With HSE06 hybrid DFT, we obtain for the (101) facet of strontium copper oxide (Sr5Cu2O8) [I4/mmm, no. 139] (half a plane of O termination above 2 Sr, from the bulk band edges) an ionization potential of 5.83 eV.
With HSE06 hybrid DFT, we obtain for the (10-1) surface of SrAg2NiF6 [P21/c] (ending in F over F, F and Ag, from the bulk band edges) an ionization potential of 7.07 eV.
With r2SCAN+rVV10, we obtain for the (103) facet of Cu2BeGeTe4 [I-4, no. 82] (Cu termination above Te, from the bulk band edges) an ionization potential of 5.28 eV.
With HSE06 hybrid DFT, we obtain for the (103) facet of SrGeOSe2 [P212121, no. 19] (SrO (out of SrO2Se) termination above Se, Se, OSe (out of SrO2Se) and GeSe, from the bulk band edges) an ionization potential of 6.49 eV.
Calculations on the (101) facet of Sr2ScO3F [P4/nmm, no. 129] (O (out of ScO) termination above Sc (out of ScO) and OF, from the bulk band edges) with HSE06 hybrid DFT yield an ionization potential of 5.40 eV.
Calculations on the (0001) surface of MoN2 [P63/mmc] (ending in N over Mo, from the bulk band edges) with HSE06 hybrid DFT yield an ionization potential of 7.01 eV.
With r2SCAN+rVV10, we obtain for the (10-11) facet of cesium niobium chloride (Cs3Nb2Cl9) [P63/mmc, no. 194] (Cl termination above Cs, from the bulk band edges) an ionization potential of 4.26 eV.
With HSE06 hybrid DFT, we obtain for the (010) facet of calcium lutetium ruthenium oxide (Ca2LuRuO6) [P21/c, no. 14] (O termination above O and Ca, from the bulk band edges) an ionization potential of 6.76 eV.
With r2SCAN meta-GGA, we obtain for the (111) facet of intermetallic RuGa3 [P42/mnm, no. 136] (half a plane of Ga termination above Ga, from the bulk band edges) an ionization potential of 4.58 eV.
Calculations on the (100) facet of A-site-ordered perovskite CaCu3Mn4O12 (CaCu3O4 termination above 2 O, from the bulk band edges) with HSE06 hybrid DFT yield an ionization potential of 5.21 eV.
With r2SCAN+rVV10, we obtain for the (001) facet of CuGa3As2Te2 [P-4m2, no. 115] (half a plane of Cu termination above Te, from the bulk band edges) an ionization potential of 4.49 eV.
With HSE06 hybrid DFT, we obtain for the (0001) surface of W3MoS8 [P-6m2] (ending in S over Mo, from the bulk band edges) an ionization potential of 5.53 eV.
With r2SCAN meta-GGA, we obtain for the (0001) facet of magnesium indium nitride (MgIn2N2) [R-3m, no. 166] (In termination above N, from the bulk band edges) an ionization potential of 5.18 eV.
With r2SCAN meta-GGA, we obtain for the (111) facet of Ba2SnS3F2 [Pnma, no. 62] (2 S termination above half a plane of Sn, half a plane of S and Sn, from the bulk band edges) an ionization potential of 6.43 eV.
With r2SCAN meta-GGA, we obtain for the (11-1) facet of ordered Sc0.25Ga0.75N [Cm, no. 8] (Ga2N2 termination above ScGaN2, from the bulk band edges) an ionization potential of 6.39 eV.
Calculations on the (111) facet of strontium iron niobium oxide (Sr2FeNbO6) [Fm-3m, no. 225] (half a plane of Fe termination above SrO3, from the bulk band edges) with r2SCAN+U yield an ionization potential of 4.54 eV.
With HSE06 hybrid DFT, we obtain for the (110) facet of barium strontium titanium oxide (Ba3SrTi4O12) [I4mm, no. 107] (half a plane of O termination above BaSrTi2O2, from the bulk band edges) an ionization potential of 6.86 eV.
Calculations on the (001) facet of MgTe2O5 [Pbcn, no. 60] (Te termination above O, from the bulk band edges) with r2SCAN meta-GGA yield an ionization potential of 4.72 eV.
Calculations on the (101) facet of silver mercury tin sulfide (Ag2HgSnS4) [I-42m, no. 121] (half a plane of Hg termination above S, from the bulk band edges) with r2SCAN+rVV10 yield an ionization potential of 5.61 eV.
Calculations on the (001) facet of SbAs3Te6 [P21/m, no. 11] (Te termination above Te and As, from the bulk band edges) with HSE06 hybrid DFT yield an ionization potential of 4.77 eV.
With r2SCAN+rVV10, we obtain for the (001) facet of Ba5SiO4Br6 [C2/c, no. 15] (half a plane of Br termination above Ba, from the bulk band edges) an ionization potential of 5.75 eV.
With r2SCAN meta-GGA, we obtain for the (110) surface of Sc2WO6 [P42/mnm] (ending in O over 2 O, from the bulk band edges) an ionization potential of 7.51 eV.
With r2SCAN meta-GGA, we obtain for the (111) facet of barium cerium platinum oxide (Ba2CePtO6) [Fm-3m, no. 225] (half a plane of Pt termination above BaO3, from the bulk band edges) an ionization potential of 4.57 eV.
Calculations on the (11-1) facet of KAsOF4 [P21/c, no. 14] (F (out of 3 F) termination above 2 F (out of 3 F) and O, from the bulk band edges) with r2SCAN meta-GGA yield an ionization potential of 8.67 eV.